First-principles data

BaInVF6 [No. 149]
functional: r2SCAN
hole eff. mass (directional harmonic avg.): 3.750 m0
highest spin magnetic moment among all atomic sites: 1.855 μB

ScAl6GaAs8 [No. 156]
functional: mTASK
hole eff. mass (directional harmonic avg.): 0.364 m0

Cs2ZrClBr5 [I4mm]
functional: PBEsol
remark: doubtful
hole eff. mass (directional harmonic avg.): 1.198 m0

ordered Na0.5Li0.5In0.5Ga0.5S2 [No. 5]
functional: PBEsol
remark: doubtful
hole eff. mass (directional harmonic avg.): 6.535 m0

Sr3WS6 [No. 12]
functional: r2SCAN
remark: doubtful
hole eff. mass (directional harmonic avg.): 0.524 m0

CaMgMo2N6 [No. 1], (010) biaxial strain, ε = +1%
functional: PBEsol
remark: doubtful: it relaxed to a cell whose proportions differ from the given one's by over 8%
hole eff. mass (directional harmonic avg.): 0.969 m0
total energy per atom referenced to zero strain: 1.277 meV atom⁻¹
average in-plane normal stress (+ tensile, − compressive): 1.644 GPa

Ag2BiSbS2Cl4 [Amm2]
functional: PBEsol+D3(BJ)
hole eff. mass (directional harmonic avg.): 0.800 m0

layered perovskite strontium pyroniobate [No. 36], -2% [100] uniaxial strain
functional: r2SCAN
hole eff. mass (directional harmonic avg.): 2.070 m0
total energy per atom referenced to zero strain: 3.876 meV atom⁻¹
axial stress under uniaxial loading (tensile positive): -4.183 GPa